compound; space group; case; functional; average displacement of first-nearest-neighbor atoms away from the defect site [Å]; maximum atomic displacement in the host lattice [Å]
GeSi3O8; C2/m; neutral O vacancy (site 1 of 3), 36-atom cell; PBEsol; -0.139; 0.620